H2* on N(CH3)2-precovered Mo(321), 3.6 N(CH3)2 nm⁻², 1.11 nm² cell | RPBE//rev-vdW-DF2 (remark: the same calculation in rev-vdW-DF2 missed its lab check on clean surfaces; an adsorbed state may be short-lived; it may split as it lands) | adsorption energy (negative if bound) -0.04 eV | change in adsorption energy from the clean surface (positive if weaker) 0.23 eV
the aqueous oxidation of the Ge-H bond of Ge(SiH3)3-H (a cluster model of SiGe) by H2O2 with NH3, 3 further explicit waters, etchant at 1 mol/L, its parts already together, one-step oxidation | B3LYP-D4/C-PCM (remark: this method missed its lab check; B3LYP-D4 and ωB97M-V disagree, so the saddle may be misplaced; ωB97M-V's barriers for Ge and SiGe are far above those from measured etch rates) | Gibbs energy rise at 25 °C (between the two points that set ωB97M-V's barrier) 115.2 kJ/mol